Within PBE0, Ca3Sn2GeTe6 (P1) (remark: doubtful: it includes the strain energy of another functional's geometry) is found to have an energy of mixing from CaGeTe2 and CaSnTe2 in the Pm structure of 4.422 meV/atom.